DFT results

## hydroxylated α-Al2O3(0001), with 15.3 bridging OH per nm², band of the Mo-O stretch of O bonded to two Al and Mo (mixed with the skeletal bend at Al bonded to six O; one mode per cell) at the reacting site after the step O-H* + MoOCl4 → O-MoOCl3* + HCl, 1.4 nm² cell
r²SCAN+rVV10 results
remark: the product may have lower forms; less sure, as it couples to atoms that were held
participation of the named motion in the band: 35 %

## clean (110)-oriented RuAl surface, surface Ru atom (bonded to 6 Al and 4 Ru; level with the surface's top heavy atom; one of 8 alike)
PBEsol ΔSCF on r²SCAN+rVV10 geometries results
remark: its lab check passed, but had no case like this; its calibration, in a metal, may not carry over
Ru 3d5/2 binding energy (referenced to the Fermi level, calibrated to one measured line): 278.56 eV

## H2O/2OH defect from one additional water molecule in amorphous In-Ga-Zn-O (cation composition 10:1:1), mean over sites beside voids
HSE06 (relaxed in HSE06) results
remark: a learned potential made the glass; not checked against measurements, and a related check on crystals missed
ΔE(molecule → 2 OH): -0.73 eV

## CH3CH(CH3)NCCHN(a) → CH3C(CH3)NCCHN(a) + H(a) on CoSi(100)-Co/Si
rev-vdW-DF2 results
transition-state C–H bond length for the bond being broken: 1.68 angstrom
transition-state imaginary-mode wavenumber with immobile slab atoms, sign dropped: 632 cm^-1
q_Bader(ads) at the TS: -2.02 e
ΔE_ZPE‡ for the forward reaction: -0.17 eV

## O-site vacancy in a low-density amorphous InGaZnO4 model (5.53 g/cm³), electron chemical potential at the CBM, ½O2 as the reservoir
DD-PBE0 results
remark: a learned potential made the glass; not checked against measurements
standard deviation among samples of the formation energy at the energetically most favorable site, charge +2: 0.16 eV
standard deviation among samples of the formation energy at the energetically most favorable site, charge 0: 0.17 eV

## formation of 2 boron adatoms from adsorbed B2 on silicon-terminated tetragonal WSi2(112)
rev-vdW-DF2 results
remark: not checked against measurements; an adsorbed atom has sunk below the surface
ΔE_rxn (species adsorbed separately): 0.24 eV

## amorphous In-Ga-Zn-O (In:Ga:Zn = 1:3:2), Ga atom (neighbours O at 1.82, 1.84, 1.84 and 1.86 Å; nearest metal Zn at 2.99 Å; 4.49 Å from the defect) at an O vacancy (charge +1; the missing O was bonded to 2 Ga and 2 Zn; nearest metals Zn at 1.6 Å, Ga at 1.8 Å, Ga at 2.3 Å, Zn at 2.4 Å and Ga at 3.4 Å)
r²SCAN results
remark: a learned potential made the glass; this form is never the stable one in HSE06
s contribution to the local spin moment in the PAW sphere: 0.003 electrons
p-electron spin moment of the atom within its PAW sphere: 0.003 electrons
n_d↑ − n_d↓ in the atom's PAW sphere: 0.001 electrons

## bare Mo(110), surface Mo atom (bonded to 10 Mo, and to Br and Hf of the adsorbate; level with the adsorbate-free surface's top heavy atom; one of 4 alike) beside intact adsorbed HfBr4, coverage 0.89 per nm²
r²SCAN ΔSCF on r²SCAN+rVV10 geometries results
remark: its lab check passed, but had no case like this; partly dissociated, with a bond stretched by over 18%
Mo 3d5/2 binding energy (referenced to the Fermi level, calibrated to one measured line): 227.64 eV
Mo 3d5/2 chemical shift referenced to the substrate's own Mo 3d5/2 line: -0.26 eV
initial-state component of the Mo 3d5/2 binding energy shift with respect to the substrate line: -0.21 eV
relaxation contribution to the Mo 3d5/2 chemical shift with respect to the substrate peak: -0.05 eV

## a single Al adatom on bare TiN(111), ending in Ti
rev-vdW-DF2 results
remark: the program warned about an electronic state
d_TS(ad–Ti), shortest, lowest-barrier hop: 2.60 angstrom
adatom height at the transition state of the easiest hop, relative to the clean surface's outermost atom: 2.07 angstrom
Bader charge at the transition state for the most favourable hop: -0.42 e
magnitude of the adatom's Hirshfeld spin moment at the transition state of the lowest-barrier hop: 0.02 μB

## clean (0001) facet of Ru, reaction MoO2Cl2 → MoO2Cl* + Cl* at a full inhibitor layer of acetic acid (bound by AcOH → C2H3O2* + ½ H2; 7.6 per nm²), less one molecule per cell,, 1.57 nm² periodic slab model
r²SCAN+rVV10 results
remark: not checked against measurements; from a constrained structure, not a true saddle; the top may be a constrained point on the way into the layer
saddle-point energy relative to the isolated reactants: -0.56 eV

## otherwise bare Si0.5Ge0.5(001)-2×1 surface, biaxially strained by −2.0% to match the in-plane lattice of Si, reaction Cl* + H* → HCl(g) (recombinative desorption) at neighbouring atoms of two dimers in one row (Ge-Cl and Ge-H), 2.36 nm² simulation cell
RPBE//r²SCAN+rVV10 results
remark: not checked against measurements; one random arrangement of the alloy
reaction energy to the separated products: 1.07 eV
E_rxn, adsorbed final state, no desorption: 1.01 eV
product desorption energy: 0.06 eV

## RP Sr2TiO4, (001) layer biaxially strained by -2%, I4/mmm space group
r²SCAN+rVV10 results
remark: not checked against measurements
normalized projection of the VBM onto O atoms: 0.97
Ti-projected weight of the conduction band edge: 0.95